ωB97M-V//ωB97X-D3(BJ) run on the gas-phase dissociative electron attachment e⁻ + SiH(NMe2) → Si(NMe2)⁻ + H (remark: not checked against measurements; a ground state's spin is unsure) finished: thermochemical reaction threshold ΔE(0 K) = 3.21 eV
r²SCAN+rVV10//rev-vdW-DF2 run on Ru(CO)2* → Ru(CO)* + CO* on Ru(0001) with 7.9 CO/nm² preadsorbed, 1.02 nm² surface supercell (remark: the same calculation in rev-vdW-DF2 missed its lab check on clean surfaces' barriers; the barrier may be too high, as the path starts above the reactants' lowest state) finished: coverage-induced shift of the transition-state energy from its clean-surface value, both relative to the gas phase = 1.66 eV
DFT (r2SCAN) run on a-In2O3, O atom (bonded to 3 In; 2.75 Å from the defect) at interstitial H (charge +1; as a hydroxyl; nearest metals In at 2.7 Å, In at 2.7 Å, In at 2.7 Å, In at 2.8 Å and In at 2.9 Å) (remark: such values missed their lab check; a learned potential made the glass) finished: oxygen-17 quadrupolar coupling C_Q = 2.39 MHz, EFG tensor asymmetry = 0.57
harmonic transition-state theory on r²SCAN+rVV10//rev-vdW-DF2 run on reaction MoO(acac)2* → Mo(acac)2* + O* on Mo(321), acac: acetylacetonate (remark: the same calculation in rev-vdW-DF2 missed its lab check on barriers) finished: log10 of the rate constant of the forward reaction in s⁻¹ at 200 °C = 7.9, log10 of the rate constant of the forward reaction in s⁻¹ at 300 °C = 8.8, log10 of the rate constant of the forward reaction in s⁻¹ at 400 °C = 9.5, 300 °C reverse rate constant per site at unit coverages, log10(k/s⁻¹) = 8.1
scalar-relativistic LDA run on pair of neutral Ni and Hg atoms in vacuum, lowest electronic state found, head-on collision, vs. center-of-mass energy (remark: not checked against measurements) finished: r_min at 1 eV = 1.948 Å, r_min at 3 eV = 1.793 Å, r_min at 10 eV = 1.601 Å, r_min at 30 eV = 1.384 Å, r_min at 100 eV = 1.124 Å, r_min at 300 eV = 0.886 Å
DD-PBE0 on HSE06 geometries run on β-silicon carbide, point defect V_{Si}, 3C polytype, charge -1, spin 3/2, about Td symmetry, nucleus: Si with 4 C at 1.88 to 1.89 Å, 4.65 Å from the atom with the most spin, mean of 12 alike (remark: the isotropic part lacks core polarization) finished: isotropic HFCC of ²⁹Si = -1.21 MHz, ²⁹Si anisotropic HFCC A_aniso (A∥ = A_iso + 2A_aniso) = -0.31 MHz
DFT (r2SCAN) run on F at the coincidence interface of Ir(111) with cubic (3C) SiC(111) terminated by Si, 0.77 nm² of interface per solute atom, surface cell ratio 4:3, relative rotation 30°, residual SiC strain 1.9% / 1.9% (remark: this method missed its lab check; an idealized interface, with no sites tried inside the SiC; the conductor would break within itself first; includes a transfer of charge that parted faces wouldn't have) finished: Rice-Wang change in work of separation per solute atom, solute on the SiC fracture surface (negative if embrittling) = -4.85 eV, shift in the work of separation per unit interface area due to segregation, for cleavage leaving the solute on SiC = -1.01 J/m²
scalar-relativistic MP2 run on pair of neutral S and Hf atoms in vacuum, lowest electronic state found, head-on collision, vs. center-of-mass energy (remark: not checked against measurements; lacks spin-orbit coupling, which matters here) finished: r_min at 1 eV = 1.642 Å, r_min at 3 eV = 1.597 Å, r_min at 10 eV = 1.485 Å, r_min at 30 eV = 1.306 Å, r_min at 300 eV = 0.808 Å
rev-vdW-DF2//r²SCAN+rVV10 run on bare Cu(111), reaction [C2H4S]H* + RuO4 → [C2H4S]ORuO2(OH)* at a full inhibitor layer of ethanethiol (bound by EtSH → C2H5S* + ½ H2; 6.1 per nm²), 1.48 nm² cell (remark: not checked against measurements) finished: apparent activation energy relative to the separated reactants = 0.31 eV
LAK + Boltzmann transport with a constant mean free path run on Ba (Fm-3m), r2SCAN structure (remark: the same calculation in r2SCAN missed its lab check; the lattice has imaginary phonons at 295 K in one or more functionals) finished: 295 K ordinary Hall coeff. (low field, − for electrons, + for holes) = 79.6 ×10⁻¹⁰ m³/C
scalar-relativistic r²SCAN run on pair of neutral Br and I atoms in vacuum, lowest-energy state found, ratio of the interatomic potential to the unscreened nuclear repulsion (remark: not checked against measurements) finished: ratio of the interatomic potential to the unscreened nuclear Coulomb repulsion at 0.3 Å = 0.122, ratio of the interatomic potential to the unscreened nuclear Coulomb repulsion at 0.35 Å = 0.0971, ratio of the interatomic potential to the unscreened nuclear Coulomb repulsion at 0.4 Å = 0.0773, ratio of the interatomic potential to the unscreened nuclear Coulomb repulsion at 0.45 Å = 0.0614, ratio of the interatomic potential to the unscreened nuclear Coulomb repulsion at 0.5 Å = 0.0499, ratio of the interatomic potential to the unscreened nuclear Coulomb repulsion at 0.6 Å = 0.0345
ωB97M-V/SMD//B3LYP-D4 run on second transition state in the aqueous cleavage of the Si-N bond of Si(OH)3-NH2 (a cluster model of silicon nitride) by water, 2 further explicit waters, in pure water, associative path; at this point: Si-N breaks finished: WBI(Si–N_leaving) = 0.22, intrinsic atomic orbital (IAO) charge on the Si center = 1.90 e, intrinsic atomic orbital (IAO) charge of the departing nitrogen = -0.81 e
r²SCAN-D4//ωB97X-D3(BJ) run on the gas-phase dissociative ionization e⁻ + SnF4(CO) → SnF4 + CO⁺ + 2 e⁻ (remark: not checked against measurements) finished: thermochemical reaction threshold ΔE(0 K) = 14.12 eV
RPA@PBEsol//r²SCAN+rVV10 run on EtSH adsorbed on TiN(111), with a full layer of NH in the places of the next N, associative (non-dissociative) adsorption at 1.08 nm⁻² (remark: not checked against measurements; an idealized termination) finished: adsorbate binding energy E_b (more negative = stronger binding) = -0.32 eV
DFT (PBEsol) run on tungsten carbide (WC) (P-6m2, #187), randomly distributed substitutional B on C sites, 24% of C sites, equivalent to 11.8 per 100 total lattice sites finished: rms displacement u_rms of atoms from their lattice sites = 0.02 Å, largest principal strain against the perfect crystal at equal volume (in any cell, uncertain by up to 2 points) = 0.4 %
PBEsol ΔSCF on r²SCAN+rVV10 geometries run on clean NiAl(110), O atom (bonded to C and Al, and to Al of the surface) of intact adsorbed AlMe2(OiPr), adsorption density 1.08 nm⁻² (remark: its lab check passed, but had no case like this) finished: O 1s core-electron binding energy (CEBE) from E_F on a scale anchored to one measured line = 531.67 eV
optB88-vdW//r²SCAN+rVV10 run on bare W(110), reaction Ru(tmm)(CO)3 → C7H5O3Ru* + H* (by C-H scission; Ru(tmm)(CO)3 = tricarbonyl(trimethylenemethane)ruthenium) at a full inhibitor layer of ethanol (bound by EtOH → C2H5O* + ½ H2; 6.7 per nm²), less one molecule per cell,, 1.48 nm² cell (remark: not checked against measurements; other bonds change too; the inhibitors move aside, over an unknown barrier; the reference layer relaxed to a lower form) finished: apparent activation energy relative to the separated reactants = 0.63 eV, surface reaction barrier starting from the adsorbed state = 1.04 eV, transition-state destabilization by the inhibitor (positive if raised), inhibited minus uninhibited surface at their respective best sites = 5.21 eV, reaction energy to the adsorbed products, relative to the separated reactants = 0.28 eV
HSE06 on r²SCAN geometries run on amorphous In-Ga oxide (In:Ga = 1:2), In atom (bonded to 5 O; 3.94 Å from the defect) at an O vacancy (charge 0; the missing O was bonded to 4 Ga; nearest metals Ga at 1.8 Å, Ga at 2.1 Å, Ga at 2.3 Å, Ga at 2.3 Å and Ga at 3.2 Å) (remark: such values missed their lab check, which had only other elements; a learned potential made the glass) finished: ¹¹⁵In quadrupolar coupling constant C_Q = -303 MHz
DFT (r2SCAN) run on low-density amorphous structure of InGaZnO4 at 5.24 grams per cubic centimetre, O atom (neighbours Ga at 1.85 Å (which has 3 O), In at 2.05 Å (5 O), In at 2.15 Å (5 O); 2.79 Å from the defect) at an O vacancy (charge +1; the missing O was bonded to 1 Ga and 3 Zn; nearest metals Ga at 1.8 Å, Zn at 2.5 Å, Zn at 2.5 Å, Zn at 2.7 Å and Zn at 3.7 Å) (remark: not checked against measurements; a learned potential made the glass; this form is never the stable one in HSE06) finished: ¹⁷O isotropic hfcc = -67.4 MHz, principal ¹⁷O hyperfine coupling constant of smallest magnitude = -53.8 MHz, ¹⁷O hyperfine coupling A_yy (intermediate-magnitude principal value) = -54.5 MHz, largest-magnitude principal value of the ¹⁷O hyperfine tensor = -94.0 MHz
ωB97M-V//ωB97X-D3(BJ) run on gas-phase dissociation GaMe2Et⁻ → GaMeEt⁻ + CH3 (remark: not checked against measurements; the ion is at best metastable) finished: D(0 K) = 2.03 eV
ωB97M-V//ωB97X-D3(BJ) run on gas-phase dissociative ionization e⁻ + AlMe(OEt) → Al(OEt) + CH3⁺ + 2 e⁻ (remark: not checked against measurements) finished: thermochemical reaction threshold ΔE(0 K) = 10.97 eV
r²SCAN-D4//ωB97X-D3(BJ) run on gas-phase ligand-exchange reaction MoCl4 + Zn(C2H5)2 → Mo(C2H5)Cl3 + Zn(C2H5)Cl (remark: not checked against measurements) finished: H(products) − H(reactants) at 298 K = -63.2 kJ mol⁻¹
r²SCAN on r²SCAN+rVV10 geometries run on isolated slab with 6 metal-atom layers built from bulk non-polar Pbcn ZrO2 in the (100) orientation, Miller indices referred to a 5.0 × 5.6 × 5.2 Å cell, 2 H2O adsorbed per 29 Å² surface cell on each side (remark: not checked against measurements; the Pbcn crystal isn't quite a minimum) finished: excess energy over the bulk monoclinic (P21/c) polymorph and free H2O molecules at 0 K = 77.1 meV per cation
RPBE//rev-vdW-DF2 run on CH3CH(C)NC(CH3)NCH(CH)CH3 adsorbed on Co(0001) (remark: the same calculation in rev-vdW-DF2 missed its lab check) finished: formation energy relative to CH4(g), NH3(g) and H2(g) = 11.38 eV